First-principles data

Formula & Space group & Theory & Constant-volume specific heat (Cv, 298 K) [J g⁻¹ K⁻¹] \\
\hline
O8SmTlW2 & No. 15 & r²SCAN & 0.268 \\
tetragonal bismuth oxychloride & No. 129 & r²SCAN+rVV10 & 0.256 \\
As2Ba2O8Pd & No. 12 & r²SCAN & 0.376 \\
LiRaS3Y & No. 63 & r²SCAN & 0.324 \\
rhombohedral perovskite cesium germanium bromide & - & r²SCAN+rVV10 & 0.275 \\
AuLa3O6 & No. 10 & r²SCAN & 0.293 \\
rhodium trifluoride & No. 167 & r²SCAN & 0.491 \\
Sr2Ge & Fm-3m & r²SCAN & 0.295 \\
β-NaFeO2-type lithium thioindate & - & r²SCAN & 0.475 \\
B2O6SiSr & No. 148 & r²SCAN & 0.624 \\
AlIn3Sb4 & No. 121 & r²SCAN+rVV10 & 0.222 \\
Ag2BaSe4Sn & No. 23 & r²SCAN+rVV10 & 0.245 \\
ZnGaPS & R3m & r²SCAN & 0.446 \\
O5SrTi2 & No. 63 & r²SCAN & 0.583 \\